{"formula": "Si0.5Ge0.5(100)-(2×1), with one H on each dimer atom, then modified (added HCl: 0.8 per nm²)", "case": "recoil ejection of SiH2 from the surface, kick along the outward normal to the group SiH2 as a whole, which has 2 Si-Si bonds to the surface and whose Si lies 1.84 Å below the highest atom, 1.22 nm² cell at 0 K, one trajectory after a recoil of 6.202 eV", "xc": "r2SCAN molecular dynamics", "restoring force on SiH2 at 153.81 fs [eV/Å]": 0.06, "restoring force on SiH2 at 197.81 fs [eV/Å]": 0.03}
{"formula": "InGaZnO4 (amorphous, quench rate = 3 K/ps)", "case": "Ga atom (with a share of the trapped electrons; neighbours O at 1.88 and 1.88 Å; nearest metal Zn at 2.49 Å; 1.68 Å from the defect) at an O vacancy (charge 0; the missing O was bonded to 1 In, 1 Ga and 2 Zn; nearest metals Ga at 1.7 Å, Zn at 1.7 Å, In at 2.6 Å, Zn at 2.8 Å and Ga at 3.7 Å)", "xc": "r2SCAN ΔSCF", "remark": "not checked against measurements; a learned potential made the glass", "gallium 2p core-level binding energy minus its mean value in the film without defects [eV]": 0.03}
{"formula": "free-standing (112) slab of tetragonal (P42/nmc) Hf0.5Zr0.5O2 with 8 cation layers", "case": "indices in the a, b, c = 3.6, 3.6, 5.2 Å setting, Hf/Zr alternating plane by plane, after adsorption of 4 H2O per side per 37 Å² cell", "xc": "r2SCAN+rVV10", "remark": "not checked against measurements; it may have no barrier to the lower form; sensitive to the arrangement of H; only metastable; the k-mesh can miss a band edge", "E_ea relative to the bulk conduction-band edge (mean of both sides) [eV]": 1.51}
{"formula": "Si dangling bond (backed by two Si and one O) with added F near the interface of HfO2/SiO2 on Si(001) (model 2)", "case": "at a depth of 0.6 Å in Si, measured from interface 4 between its lower (001) face and SiO2", "xc": "DFT-r2SCAN", "remark": "one site in one model; the site was built around H, so may be tight; a lower structure may be missing; not checked against measurements", "energy released on trapping interstitial fluorine from 6.6 Å inside the silicon (positive if bound, Fermi energy at the silicon valence band top) [eV]": 3.08, "fluorine binding energy relative to its interstitial position 6.6 Å into the silicon (Fermi energy at the centre of the Si band gap, positive if favourable) [eV]": 3.46, "binding energy E_B in the n-type limit (E_F at the Si CBM, reference: F interstitial 6.6 Å into the Si, positive means bound) [eV]": 3.57}
{"formula": "loss of one I atom from adsorbed SiClI to the surface, forming SiCl* and I*, on Si-terminated CoSi2(111)", "xc": "RPBE//rev-vdW-DF2", "remark": "the saddle has no imaginary mode on a rigid slab", "intrinsic activation energy of the surface step, from the adsorbed reactant [eV]": 0.35}
{"formula": "the gas-phase dissociative ionization e⁻ + Sn(NHMe)(NEtMe) → Sn(NHMe) + NEtMe⁺ (rearranged) + 2 e⁻", "xc": "PBE0-D3(BJ)//ωB97X-D3(BJ)", "remark": "not checked against measurements", "thermochemical reaction threshold ΔE(0 K) [eV]": 7.78}
{"formula": "methylated amorphous SiO2 as a model for SiOCH, with 2.8 Si–CH3 nm⁻² and 1.4 OH nm⁻²", "case": "(1-ethyl-1,4-cyclohexadiene)(ethylbenzene)ruthenium adsorbed on a full inhibitor layer of acetic acid (bound by AcOH + OH* → C2H3O2* + H2O; 0.7 per nm²), A = 1.45 nm², P = 10 Pa", "xc": "transition-state theory on rev-vdW-DF2//r2SCAN+rVV10", "remark": "not checked against measurements; crowded by its periodic images; one patch of a glass that a learned potential made; the slab may have a lower form; with estimated vibrations", "common logarithm of the fraction of sites occupied by the intact molecule at equilibrium at 250 °C, disregarding reactions": -9.0}
{"formula": "H2 adsorbed on Mo(110) precovered with 12.5 CO per nm²", "case": "1.12 nm² cell", "xc": "rev-vdW-DF2", "remark": "a rough estimate, and no saddle", "penetration barrier through the adlayer, relative to the gas-phase molecule [eV]": 0.29}
{"formula": "tetragonal GeO2", "case": "vacancy on the O sublattice, in the q = +2 charge state", "xc": "DFT-HSE06", "remark": "a lower structure may have been missed; this charge state may not be the stable one", "distance from the vacancy site to its 2 nearest Ge neighbors [Å]": 2.11, "distance from the vacancy to the 3rd nearest Ge atom [Å]": 2.15, "d(vacancy–O) for the closest O [Å]": 2.25}
{"formula": "Pd2/Ru(0001)", "case": "lowest-energy structure found, unreacted with the surface", "xc": "DFT-PBEsol", "remark": "the same calculation in r2SCAN+rVV10 missed its lab check", "island binding energy per atom with respect to well-separated adatoms (> 0 if bound) [eV]": 0.13, "detachment energy of one atom to an isolated adatom [eV]": 0.25, "formation energy per metal atom (reference: bulk metal) [eV]": 0.21, "energy released per atom on forming the adsorbed cluster from free gas-phase atoms (positive if exothermic) [eV]": 4.23}
{"formula": "amorphous In-Ga-Zn-O (In:Ga:Zn = 1:2:1)", "case": "Ga atom (bonded to 4 O; 3.97 Å from the defect) at interstitial H (charge +1; as a hydroxyl; nearest metals In at 2.7 Å, Ga at 2.9 Å, In at 2.9 Å, Ga at 3.2 Å and Ga at 3.3 Å)", "xc": "LAK on r2SCAN geometries", "remark": "such values missed their lab check; a learned potential made the glass; includes a lasting rearrangement of the glass; the sign means little, as η is near 1", "⁷¹Ga C_Q [MHz]": 17.6}
{"formula": "amorphous In-Ga-Zn-O (In:Ga:Zn = 4:2:3)", "case": "Zn atom (bonded to 4 O; 3.90 Å from the defect) at an O vacancy (charge 0; the missing O was bonded to 3 In and 1 Zn; nearest metals In at 1.8 Å, Zn at 1.8 Å, In at 2.5 Å, In at 3.1 Å and Zn at 3.6 Å)", "xc": "HSE06 on r2SCAN geometries", "remark": "such values missed their lab check; a learned potential made the glass", "⁶⁷Zn quadrupole coupling constant (C_Q) [MHz]": -21.5}
{"formula": "hexagonal La2O3", "sg": "P-3m1", "case": "interstitial H, charge 0, spin 1/2, about D3d symmetry, nucleus: La with 7 O at 2.35 to 2.75 Å, 4.81 Å from the atom with the most spin, mean of 6 alike", "xc": "DFT-HSE06", "remark": "this charge is never the stable one; the isotropic part lacks core polarization", "¹³⁹La isotropic hyperfine coupling constant [MHz]": 21.2, "b(¹³⁹La) (A∥ = a_iso + 2b) [MHz]": 3.34}
{"formula": "amorphous Ga-Zn oxide (Ga:Zn = 1:2)", "case": "Ga atom (bonded to 4 O; 3.12 Å from the defect) at an O vacancy (charge +2; the missing O was bonded to 1 Ga and 2 Zn; nearest metals Zn at 2.5 Å, Zn at 2.5 Å, Ga at 2.9 Å, Ga at 3.1 Å and Ga at 3.4 Å)", "xc": "HSE06 on r2SCAN geometries", "remark": "such values missed their lab check; a learned potential made the glass; includes a lasting rearrangement of the glass", "⁷¹Ga C_Q [MHz]": 25.3}
{"formula": "gaseous IrOBr3", "case": "name: tribromooxoiridium", "xc": "r2SCAN-D4//ωB97X-D3(BJ)", "remark": "not checked against measurements", "IE_v [eV]": 9.13, "adiabatic ionization energy [eV]": 9.11, "electron affinity (vertical) [eV]": 2.67, "EA (adiabatic) [eV]": 3.35, "anion vertical detachment energy [eV]": 3.91}
{"formula": "TiN", "sg": "Fm-3m", "case": "zinc diffusion via vacancies, replacing nitrogen, with a nitrogen-site vacancy as its partner", "xc": "RPBE on r2SCAN geometries", "remark": "the same calculation in r2SCAN missed its lab check", "extrinsic diffusion activation energy (fixed vacancy concentration) [eV]": 2.47}